Calculated properties

Task: estimate the HSE06-D3(BJ)//r2SCAN+rVV10 result for the etch step (*N)2(*NH)SiH + HF(g) → (*N)2SiHF···*NH2 (HF adding across the Si-N back bond (to *NH)) on (0001)-oriented β-Si₃N₄ covered by NH₂ and NH species at respective areal densities of 6.0 and 6.0 per nm² (1.50 nm² supercell) (remark: not checked against measurements).
Answer: adsorption energy before reaction (negative if bound) -0.73 eV

Q: What does HSE06-D3(BJ)//r2SCAN+rVV10 with a ωB97M-V cluster correction give for the reaction O-SnMe(NMe2)2* + NH3 → O-SnMe(NH2)(NMe2)* + HNMe2 (co-reactant's ligand exchange; following O-H* + SnMe(NMe2)3 → O-SnMe(NMe2)2* + HNMe2; the grafted Sn is bonded to one O of the surface) on α-cristobalite SiO₂(101) surface with 4.9 single silanol groups/nm² (1.63 nm² surface cell) (remark: not checked against measurements)?
A: The adsorption energy before reaction (negative if bound) is -0.64 eV, the reaction energy (from the separated reactants to the separated products) is 0.01 eV, the reaction energy (from the separated reactants to the adsorbed products, before desorption) is -0.88 eV and the desorption energy of the gaseous product is 0.89 eV.